We ran r²SCAN on an O atom (bonded to 3 In and 1 Zn; 2.37 Å from the defect) at interstitial H (charge -1; as H on metal; nearest metals Zn at 1.7 Å, In at 2.2 Å, In at 2.2 Å, Ga at 2.9 Å and In at 3.3 Å) in amorphous InGaZnO4 of low density (4.75 g/cm³) (remark: not checked against measurements; a learned potential made the glass; usually not the lowest form at this charge; includes a lasting rearrangement of the glass; without the cell's charged background, about 0.2 eV higher per unit of positive charge; with the core hole its sign may differ) and found that its initial-state O 1s core-level shift (CLS) from the mean O binding energy in the defect-free film is 0.02 eV and its initial-state ΔBE(O 1s) vs. the same atom without the defect is -0.32 eV. We ran HSE06 ΔSCF on r²SCAN geometries on a hydrogen interstitial paired with a substitutional indium impurity at the hafnium site in monoclinic HfO2 in P21/c, No. 14 (charge 0, atom: O with 2 Hf at 2.01 to 2.03 Å and 1 In at 2.23 Å, 2.2 Å from the defect) (remark: such values missed their lab check) and found that its O 1s XPS chemical shift vs. the equivalent site in the defect-free crystal is -0.35 eV and its ΔEB(O 1s) relative to the perfect-crystal O site average is -0.61 eV. When cleavage through a sheet of Ni on Fe sites in the (110) plane of Fe in Im-3m (4.55 Ni per nm² or 1 per 4 primitive cells of the plane, neutral cell, cut between atomic planes 1.97 Å apart) is calculated with r²SCAN+rVV10 on rescaled PBEsol geometries (remark: not checked against measurements), the rigid ΔW_sep per Ni atom (doped minus pure crystal) is -0.17 eV, the critical cleavage stress σc for rigid separation, estimated at the PBEsol peak-stress opening is 34.8 GPa and the relative shift of the maximum traction from the pure-crystal value, estimated at the opening of maximum traction in PBEsol is -0.5 %. When one Kr atom in fluorosilicate glass (SiOF) with 7 atomic percent fluorine (model composition Si36F8O68) (energetically preferred site in one glass model, centered 3.35 Å from the nearest atom of the unperturbed network, closest approach Kr–F at 3.39 Å) is calculated with r²SCAN+rVV10 (remark: not checked against measurements; the glass is a bond-switching model), the solution energy E_sol (gas-phase reference, negative = bound) is -0.27 eV and the solution-energy zero-point correction ΔE_ZPE is 0.00 eV. When the gas-phase oxidative-addition reaction [Rh(acac)(CO)] + CH3CH2I → [Rh(C2H5)(acac)I(CO)] (acac: acetylacetonate) is calculated with PW6B95-D3(BJ)//ωB97X-D3(BJ) (remark: the same calculation in ωB97M-V missed its lab check on transition metals' reaction enthalpies), the ΔH_rxn at 298 K is -159.7 kJ/mol. We ran TASK on an O vacancy with 2 Al in place of Hf and Zr beside it near the interface of orthorhombic Hf0.5Zr0.5O2(100) on amorphous SiO2 (within orthorhombic-phase Hf0.5Zr0.5O2 at a distance of 0.3 Å from interface 1) (remark: one site in one model; the same calculation in HSE06 missed its lab check) and found that its thermodynamic transition level (+2/0) with respect to the valence band maximum of orthorhombic Hf0.5Zr0.5O2 is 0.65 eV and its thermodynamic transition level (0/-2) with respect to the valence band maximum of orthorhombic Hf0.5Zr0.5O2 is 3.99 eV. We ran RPBE on C15 Al2Sc in Fd-3m, No. 227 (remark: not checked against measurements) and found that its squared Drude plasma energy is 15.6 eV². When a slab model of the tetragonal Hf0.5Zr0.5O2 (100) surface (P42/nmc, free-standing, 3 cation layers) (indexed with a = 3.6 Å, b = 3.6 Å, c = 5.2 Å, alternating Hf/Zr layers, no adsorbates) is calculated with HSE06 on r²SCAN+rVV10 geometries (remark: not checked against measurements; the film left that phase as it relaxed, and what it became depends on the search), the slab energy in excess of the bulk crystal divided by the total area of both surfaces is 1.347 J/m^2, the energy difference E − Em (m: bulk monoclinic P21/c phase) is 1164.0 meV per cation and the absolute value of the vacuum-level discontinuity across the film is 0.11 eV. When the silicon vacancy defect on the (112)-oriented surface of ThSi2-type LaSi2 terminated by Si atoms (bulk-truncated surface, most stable termination) is calculated with r²SCAN (remark: this method missed its lab check on pure metals' adatoms; this ideal face wouldn't be stable in equilibrium), the diffusion barrier Em perpendicular to [-110] is 1.30 eV and the Q⊥ (E_f + Em) for diffusion perpendicular to [-110], stoichiometric crystal at 300 °C is 2.27 eV. When gaseous AlH2(NMe2) (name: (dimethylamido)dihydridoaluminium) is calculated with binary-encounter-Bethe (BEB) theory on Hartree-Fock orbitals with an ωB97M-V threshold (remark: not checked against measurements), the total electron-impact ionization cross section Q_ion(70 eV) is 11.6 Å², the total electron-impact ionization cross section Q_ion(100 eV) is 11.1 Å², the total electron-impact ionization cross section Q_ion(200 eV) is 8.62 Å², the total electron-impact ionization cross section Q_ion(500 eV) is 4.97 Å² and the total electron-impact ionization cross section Q_ion(1000 eV) is 2.99 Å². We ran RPBE//rev-vdW-DF2 on the reaction CH3C(CH3)N* → CH3C(CH2)N* + H* on W(110) (remark: not checked against measurements) and found that its reaction energy E_rxn, non-interacting separate adsorbates is -0.59 eV. When Ru(C2H5) adsorbed on the Ru (10-15) facet is calculated with RPBE//rev-vdW-DF2 (remark: the same calculation in rev-vdW-DF2 missed its lab check), the formation energy referenced to solid Ru and gas-phase CH4 and H2 is 1.60 eV. When CH3/Mo(110) (lateral cell area: 1.12 nm²) is calculated with optB88-vdW//rev-vdW-DF2, the coverage-averaged adsorption energy at 10.7/nm², per adsorbate, negative when stable is -1.91 eV. When a Zn atom (bonded to 4 O at 1.95 to 2.02 Å) (the higher in coupling of 2 such) in amorphous indium-zinc oxide (1:3 In:Zn) (no defects, quench #2) is calculated with HSE06 on r²SCAN geometries (remark: such values missed their lab check; a learned potential made the glass), the nuclear quadrupole coupling constant C_Q of ⁶⁷Zn is -12.1 MHz. When As on Si's site next to N on O's site in α-quartz SiO2 in P3221 (in its lowest form at each charge) is calculated with DD-r²SCAN (remark: the supercell may bias an open shell's anisotropy; not checked against measurements), the minimum principal component of the elastic dipole tensor, charge state +1, Fermi level at the valence band maximum (positive for expansion) is -2.4 eV, the middle eigenvalue of the elastic dipole tensor, charge state +1, EF at the valence band maximum (positive for lattice expansion) is -1.1 eV and the elastic dipole tensor, max. principal value (q = +1, EF at VBM, > 0 for expansion) is 0.6 eV. We ran rev-vdW-DF2 on WOF2 adsorbed on Si-terminated tetragonal WSi2(112) (remark: some starts fell apart, so it may be short-lived) and found that its minimum bond length from adsorbed-species tungsten to surface silicon is 2.52 angstrom, its shortest W-W bond length at the adsorbate/surface interface is 3.25 angstrom, its minimum bond length from adsorbed-species oxygen to surface silicon is 1.67 angstrom, its minimum bond length from adsorbed-species oxygen to surface tungsten is 2.29 angstrom, its W–F bond length in the adsorbate is 1.92 angstrom and its W–O bond length in the adsorbate is 2.09 angstrom. We ran harmonic transition-state theory on r²SCAN+rVV10//rev-vdW-DF2 on the reaction Ti(cyclo[CCHCHCHCH])(N(CH3)2)3* → Ti(N(CH3)2)3* + cyclo[CCHCHCHCH]* on Si-terminated TiSi(210) (axes b < c < a) (remark: the same calculation in rev-vdW-DF2 missed its lab check on barriers) and found that its log10 of the forward rate constant in s⁻¹ at 200 °C is 1.5, its log10 of the forward rate constant in s⁻¹ at 300 °C is 3.3, its log10 of the forward rate constant in s⁻¹ at 400 °C is 4.6 and its log₁₀(k_−1/s⁻¹), reverse step, per site with θ = 1 for each reacting adsorbate, T = 300 °C is -0.9. We ran LAK on r²SCAN geometries on GaAs:Bi (F-43m, [Bi] = 1.4×10²¹ cm⁻³, 6.25% of the As sublattice) (neutral dopants in a periodic supercell, undoped r2SCAN lattice parameters, without SOC) (remark: the same calculation in HSE06 missed its lab check) and found that its calculated ΔEg on doping (host-like band edges) is -0.143 eV. When an O atom (bonded to 2 In, 1 Ga and 1 Zn; 3.92 Å from the defect) at interstitial H (charge +1; as a hydroxyl; nearest metals In at 2.6 Å, In at 2.6 Å, In at 3.0 Å, Ga at 3.2 Å and In at 3.8 Å) in amorphous In-Ga-Zn-O (In:Ga:Zn = 3:1:1) is calculated with r²SCAN (remark: such values missed their lab check; a learned potential made the glass), the C_Q (e²qQ/h) of ¹⁷O is 1.85 MHz and the quadrupole asymmetry parameter η is 0.73. We ran rev-vdW-DF2 on a 6-atom Cu cluster on bare GaAs(110) (lowest form found, unreacted with the surface) (remark: the same calculation in r2SCAN+rVV10 missed its lab check; may include a change of the surface itself; an atom lies within the surface; a larger cell may hold a lower, longer shape; rests on an intact structure that is metastable against reacting with the surface) and found that its reaction energy for cluster(N) → cluster(N−1) + isolated adatom, all adsorbed is 0.71 eV. When the reaction Cl(surface) + 1/2 F2(g) → F(surface) + 1/2 Cl2(g) on 2×1-reconstructed Si0.5Ge0.5(100) surface, one Cl per dimer atom, after 6.5 Cl per square nanometre are replaced by F (A = 1.23 nm² per surface cell) is calculated with r²SCAN+rVV10 (remark: this method missed its lab check on metals; a rebuilt layer, which a real surface needn't reach; one random arrangement of the alloy), the average reaction energy from zero to this coverage is -1.96 eV. When solid Rh(C7H9O2)3 (C7H9O2 has SMILES CC(=O)C1=C([O-])CCC1) (molecular solid, P21/c, 4 f.u. per primitive cell, assumed isostructural with the aluminum analogue) is calculated with rev-vdW-DF2 (remark: this method missed its lab check on differences between like compounds; this functional's sublimation energies depend on the pseudopotentials), the static-lattice sublimation energy is 187.8 kJ/mol, the enthalpy of sublimation at 298 K, estimated as the static sublimation energy minus 2RT is 182.9 kJ/mol, the negative of the intermolecular lattice energy is 194.7 kJ/mol and the ΔE_intra (crystal conformation → relaxed gas-phase conformation) is -6.8 kJ/mol. When Ru(Me-amd)(CO)2 adsorbed on Al-terminated RuAl(100) (Me-amd: N,N'-dimethylacetamidinate) is calculated with optB88-vdW//rev-vdW-DF2 (remark: the same calculation in rev-vdW-DF2 missed its lab check; some starts fell apart, so it may be short-lived), the ΔE_form, energy zero set by solid Ru and CH4, NH3, H2O and H2 gases is 4.85 eV. When the reaction [C2F3O2]* + HfCl4 → Cl* + [C2F3O2]HfCl3 at a full inhibitor layer of CF3COOH (bound by CF3COOH + NH2* → C2O2F3* + NH3; 3.4 per nm²), less one molecule per cell, on amorphous Si3N4 with surface densities of 4.3 NH2 and 4.3 NH per nm² (lateral cell area 1.16 nm², under 10 Pa of gas) is calculated with transition-state theory on r²SCAN+rVV10 (remark: not checked against measurements; its edge-sharing tetrahedra may be unusually reactive; one patch of a glass that a learned potential made; the slab has a lower form; with estimated vibrations), the log10 of the site-normalized net reaction rate in s⁻¹ at 150 °C, with competing channels neglected is -12.7, the log10 of the site-normalized net reaction rate in s⁻¹ at 250 °C, with competing channels neglected is -10.5 and the log10 of the site-normalized net reaction rate in s⁻¹ at 350 °C, with competing channels neglected is -9.0. We ran HISS on a Si vacancy near the interface of SiO2 on 4H-SiC(11-20) (4H-SiC side of interface 2, depth 5.3 Å, site with 4 C neighbors) (remark: one site in one model; the defect moves or rebonds away from this site; the same calculation in HSE06 missed its lab check) and found that its U_eff (q = +1) is 0.87 eV, its U_eff (q = 0) is -0.37 eV and its U_eff (q = -1) is 0.91 eV. We ran HSE06 (partly with r²SCAN force constants) + T-matrix and Boltzmann transport on a substitutional calcium impurity at the carbon site in 3C-CSi (q = +3, S = 1/2, Ca relaxed off-site, no electron-phonon scattering) (remark: the same calculation in r2SCAN missed its lab check on dopants that give free carriers; the defect's scattering is probably a little low; leaves out scattering by the defect's spin or reorientation; may not be converged in the phonon mesh; from a small supercell, whose images affect the defect strongly) and found that its κph (T = 300 K, n_def = 1 × 10¹⁷ cm⁻³) is 538 W/(m·K), its lattice thermal conductivity at 300 K for a defect concentration of 1 × 10¹⁸ cm⁻³ is 515 W/(m·K), its lattice thermal conductivity at 300 K for a defect concentration of 1 × 10¹⁹ cm⁻³ is 387 W/(m·K) and its phonon thermal conductivity at 300 K and a defect density of 1 × 10²⁰ cm⁻³ is 162 W/(m·K). We ran ωB97M-V/SMD//B3LYP-D4 on the aqueous-phase reaction between Si(CH3)3(OSiH3) and HF forming SiF(CH3)3 and SiH3(OH) (1 M undissociated species in pure water, implicit solvent only) (remark: checked against only a few measurements; the continuum hydrates HF too weakly) and found that its ΔG of reaction (25 °C) is -36.6 kJ/mol and its electronic energy difference ΔEel (products minus reactants) is -31.1 kJ/mol. We ran transition-state theory on ωB97M-V//r²SCAN+rVV10 on the reaction O-H* + GaMe3 → O-GaMe2* + CH4 (first ligand exchange) on OH-terminated α-Al2O3(0001) with a bridging-OH coverage of 15.3 per nm² (lateral cell area of 1.37 nm²) (remark: r2SCAN+rVV10 missed its lab check on barriers) and found that its log10[k(100 °C)/s⁻¹], starting from the adsorbed state is -2.9, its log10[k(200 °C)/s⁻¹], starting from the adsorbed state is 0.4, its log10[k(300 °C)/s⁻¹], starting from the adsorbed state is 2.6 and its log10[k(400 °C)/s⁻¹], starting from the adsorbed state is 4.2. When an O atom (bonded to S, and to Ir of the surface) of intact adsorbed SO2 on uncovered (111) face of iridium (adsorbed at an areal density of 0.98/nm²) is calculated with RPBE ΔSCF on r²SCAN+rVV10 geometries, the Fermi-referenced O 1s XPS binding energy calibrated to a single measured peak is 530.29 eV. We ran DD-RSH-CAM on a substitutional rhodium impurity at the zirconium site in polar orthorhombic O2Zr and found that its ZPL position for hole capture by a center of charge -2 is 4.06 eV, its E_rel (h⁺ capture at q = -2) is 1.55 eV, its mean phonon energy of the q → q + 1 hole-capture transition with q = -2 is 54 meV, its lower bound on the Huang–Rhys factor S for hole capture in charge state -2 is 28.8, its classical activation barrier to radiationless hole capture at a centre of charge -2 is 1.02 eV and its PL peak position for radiative hole capture by the -2 charge state is 2.51 eV. When 3C-SiC (F-43m) with As on 1.56% of the Si sites (7.6×10²⁰ cm⁻³) (periodic array of neutral dopants, at the undoped r2SCAN lattice, no spin-orbit coupling) is calculated with r²SCAN (remark: not checked against measurements), the Fermi level position above the conduction band edge of the undoped host in the rigid-band approximation (RBA) at the same electron count is 0.421 eV and the density of states at the Fermi energy for a rigid-band model of the pristine host with equal electron density is 2.9e+21 per eV per cm³. When an O atom (bonded to 1 In, 1 Ga and 1 Zn; 3.04 Å from the defect) at an O vacancy holding one H (charge +1; as H on metal; the missing O was bonded to 1 Ga and 2 Zn; nearest metals Ga at 1.9 Å, Zn at 2.0 Å, Zn at 2.8 Å, Zn at 3.0 Å and Zn at 3.3 Å) in amorphous In-Ga-Zn-O (In:Ga:Zn = 2:1:1) is calculated with HSE06 on r²SCAN geometries (remark: such values missed their lab check; a learned potential made the glass; the sign means little, as η is near 1), the C_Q (e²qQ/h) of ¹⁷O is 3.97 MHz.